Computed values

According to MACE-MPA-0 (machine-learned potential), Zr4PtCu (I422, no. 97) (+2% (100) biaxial strain, out-of-plane dimension fixed) has an energy difference ΔE with respect to the unstrained lattice of 12.01 meV atom⁻¹ and an avg. in-plane stress (+ = tension) of 4.569 GPa.